Simulation summary

When C-doped Pca2₁ Hf0.5Zr0.5O2 with C substituting on 3.12% of the anion sublattice and compensating O vacancies on 3.12% of O sites (no applied stress, random alloy modelled by one Hf16Zr16C2O60 SQS, single-domain, axis convention: 1 the longest axis, 3 parallel to P on the fluorite-referenced branch) is calculated with DFT-PBEsol (remark: not checked against measurements), the e33 is -0.77 C/m2, the e31 is -0.82 C/m2, the e32 is -1.06 C/m2, the e15 is -0.03 C/m2 and the e24 is 0.89 C/m2.
We ran DFT-HSE06 on HfO2 (polar orthorhombic, No. 29) doped with Sr and Ta on 3.12% and 6.25% of the cation sites respectively (no applied stress, random alloy modelled by one Hf29Ta2SrO64 SQS, single-domain, axis convention: 1 the longest axis, 3 parallel to P on the fluorite-referenced branch) (remark: not checked against measurements) and found that its e33 is -1.31 C/m2, its e31 is -2.07 C/m2, its e32 is -1.43 C/m2, its e15 is -0.30 C/m2 and its e24 is 0.59 C/m2.